Calculated properties

WC run on tetragonal intermetallic BaCaMg in I4mm (remark: doubtful: it relaxed to a cell whose proportions differ from the given one's by over 8%) finished: second-order elastic constant C13 = 18.70 GPa, second-order elastic constant C33 = 26.22 GPa, second-order elastic constant C44 = 18.75 GPa, νH = 0.276, aggregate compressional wave velocity VP = 3.518 km/s, transverse wave speed cT in a polycrystalline solid = 1.957 km/s
HSE06 run on trigonal vanadium chromium carbide VCrC in P3m1 finished: second-order elastic constant C13 = 141.6 GPa, second-order elastic constant C33 = 547.0 GPa, second-order elastic constant C44 = 112.3 GPa, νH = 0.254, aggregate compressional wave velocity VP = 8.748 km/s, transverse wave speed cT in a polycrystalline solid = 5.022 km/s
r2SCAN run on Sc3CoAu2 in P4/mmm finished: second-order elastic constant C13 = 94.59 GPa, second-order elastic constant C33 = 154.8 GPa, second-order elastic constant C44 = 53.82 GPa, largest atomic spin magnetic moment = 1.410 Bohr magnetons, νH = 0.321, aggregate compressional wave velocity VP = 4.368 km/s
PBEsol run on Mg4ZnO5 in R-3m finished: second-order elastic constant C13 = 76.68 GPa, second-order elastic constant C33 = 336.7 GPa, second-order elastic constant C44 = 91.55 GPa, νH = 0.232, aggregate compressional wave velocity VP = 8.444 km/s, transverse wave speed cT in a polycrystalline solid = 4.988 km/s
PBEsol run on rhombohedral silver lithium tin bromide AgLiSn2Br6 in R3 finished: second-order elastic constant C13 = 17.45 GPa, second-order elastic constant C33 = 26.80 GPa, second-order elastic constant C44 = 5.55 GPa, νH = 0.410, aggregate compressional wave velocity VP = 2.389 km/s, transverse wave speed cT in a polycrystalline solid = 0.932 km/s
r2SCAN run on rhombohedral CsBrCl2 in R-3m finished: second-order elastic constant C13 = 3.18 GPa, second-order elastic constant C33 = 41.25 GPa, second-order elastic constant C44 = 4.62 GPa, νH = 0.278, aggregate compressional wave velocity VP = 2.525 km/s, transverse wave speed cT in a polycrystalline solid = 1.401 km/s
PBEsol run on rhombohedral SnLi2GeBr6 in R3 finished: second-order elastic constant C13 = 11.09 GPa, second-order elastic constant C33 = 25.93 GPa, second-order elastic constant C44 = 8.07 GPa, νH = 0.317, aggregate compressional wave velocity VP = 2.519 km/s, transverse wave speed cT in a polycrystalline solid = 1.304 km/s
PBEsol run on TiPtO4 in I41md finished: second-order elastic constant C13 = 204.8 GPa, second-order elastic constant C33 = 411.2 GPa, second-order elastic constant C44 = 96.52 GPa, νH = 0.350, aggregate compressional wave velocity VP = 6.629 km/s, transverse wave speed cT in a polycrystalline solid = 3.180 km/s
HSE06 run on hexagonal francium yttrium oxide FrYO2 in P6_3/mmc finished: second-order elastic constant C13 = 29.64 GPa, second-order elastic constant C33 = 148.5 GPa, second-order elastic constant C44 = 19.85 GPa, νH = 0.287, aggregate compressional wave velocity VP = 4.316 km/s, transverse wave speed cT in a polycrystalline solid = 2.358 km/s
HSE03 run on tetragonal calcium gold manganese silicide CaAuMnSi2 in I-4m2 finished: second-order elastic constant C13 = 57.15 GPa, second-order elastic constant C33 = 164.2 GPa, second-order elastic constant C44 = 55.21 GPa, largest atomic spin magnetic moment = 4.187 Bohr magnetons, νH = 0.255, aggregate compressional wave velocity VP = 4.960 km/s
PBEsol run on tetragonal lead calcium fluoride PbCaF4 in P4/mmm finished: second-order elastic constant C13 = 55.61 GPa, second-order elastic constant C33 = 145.7 GPa, second-order elastic constant C44 = 25.64 GPa, νH = 0.329, aggregate compressional wave velocity VP = 4.527 km/s, transverse wave speed cT in a polycrystalline solid = 2.288 km/s
r2SCAN run on tetragonal intermetallic Mn3Pd2 in P4/mmm (remark: not the ground state; doubtful: it relaxed to a cell whose proportions differ from the given one's by over 8%) finished: second-order elastic constant C13 = 101.1 GPa, second-order elastic constant C33 = 166.9 GPa, second-order elastic constant C44 = 78.54 GPa, largest atomic spin magnetic moment = 4.236 Bohr magnetons, νH = 0.345, aggregate compressional wave velocity VP = 4.692 km/s
LDA run on trigonal Al2BP2As in P3m1 finished: second-order elastic constant C13 = 52.33 GPa, second-order elastic constant C33 = 225.2 GPa, second-order elastic constant C44 = 47.11 GPa, νH = 0.258, theoretical Vickers hardness (Hv, empirical model) = 8.515 GPa, aggregate compressional wave velocity VP = 7.456 km/s
PBEsol run on NaLaIn2Br6 in R3 finished: second-order elastic constant C13 = 11.64 GPa, second-order elastic constant C33 = 13.89 GPa, second-order elastic constant C44 = 5.18 GPa, νH = 0.380, aggregate compressional wave velocity VP = 2.212 km/s, transverse wave speed cT in a polycrystalline solid = 0.972 km/s
PBEsol run on tetragonal intermetallic ScZrLiZn in P4mm finished: second-order elastic constant C13 = 48.97 GPa, second-order elastic constant C33 = 53.59 GPa, second-order elastic constant C44 = 35.05 GPa, intraband plasma frequency ωp (isotropic average) = 2.218 eV, free-carrier plasma energy in the ab plane = 2.054 eV, Drude ħω_p (c-axis component) = 2.513 eV
PBEsol run on trigonal intermetallic RuPt2 in P-3m1 finished: second-order elastic constant C13 = 200.4 GPa, second-order elastic constant C33 = 504.5 GPa, second-order elastic constant C44 = 112.0 GPa, νH = 0.323, aggregate compressional wave velocity VP = 4.994 km/s, transverse wave speed cT in a polycrystalline solid = 2.554 km/s
r2SCAN run on tetragonal tungsten silicide WSi in P4/nmm finished: second-order elastic constant C13 = 176.6 GPa, second-order elastic constant C33 = 458.1 GPa, second-order elastic constant C44 = 221.0 GPa, νH = 0.221, aggregate compressional wave velocity VP = 6.247 km/s, transverse wave speed cT in a polycrystalline solid = 3.741 km/s
PBEsol run on CsYSeTe in R3m finished: second-order elastic constant C13 = 21.48 GPa, second-order elastic constant C33 = 66.41 GPa, second-order elastic constant C44 = 22.37 GPa, νH = 0.252, aggregate compressional wave velocity VP = 3.422 km/s, transverse wave speed cT in a polycrystalline solid = 1.970 km/s
PBEsol run on Zn3Mg3Se5Te in P3m1 finished: second-order elastic constant C13 = 33.51 GPa, second-order elastic constant C33 = 94.67 GPa, second-order elastic constant C44 = 14.72 GPa, νH = 0.337, aggregate compressional wave velocity VP = 4.210 km/s, transverse wave speed cT in a polycrystalline solid = 2.088 km/s
PBEsol run on tetragonal intermetallic NiCu2In in P4/mmm finished: second-order elastic constant C13 = 121.1 GPa, second-order elastic constant C33 = 190.5 GPa, second-order elastic constant C44 = 69.63 GPa, νH = 0.346, aggregate compressional wave velocity VP = 4.772 km/s, transverse wave speed cT in a polycrystalline solid = 2.314 km/s
HSE06 run on tetragonal intermetallic HfIn2Al in I-4m2 finished: second-order elastic constant C13 = 48.91 GPa, second-order elastic constant C33 = 169.8 GPa, second-order elastic constant C44 = 59.27 GPa, νH = 0.236, aggregate compressional wave velocity VP = 4.460 km/s, transverse wave speed cT in a polycrystalline solid = 2.620 km/s
PBEsol run on tetragonal Rb2PoBr6 in I4/m finished: second-order elastic constant C13 = 8.66 GPa, second-order elastic constant C33 = 17.15 GPa, second-order elastic constant C44 = 3.60 GPa, νH = 0.338, aggregate compressional wave velocity VP = 1.910 km/s, transverse wave speed cT in a polycrystalline solid = 0.944 km/s
HSE06 run on tetragonal titanium aluminum carbide TiAlC2 in P4/mmm finished: second-order elastic constant C13 = 147.3 GPa, second-order elastic constant C33 = 393.1 GPa, second-order elastic constant C44 = 104.2 GPa, νH = 0.286, aggregate compressional wave velocity VP = 9.699 km/s, transverse wave speed cT in a polycrystalline solid = 5.306 km/s
r2SCAN run on MnFe2Ru in I4/mmm finished: second-order elastic constant C13 = 254.1 GPa, second-order elastic constant C33 = 437.6 GPa, second-order elastic constant C44 = 228.7 GPa, νH = 0.290, aggregate compressional wave velocity VP = 7.196 km/s, transverse wave speed cT in a polycrystalline solid = 3.916 km/s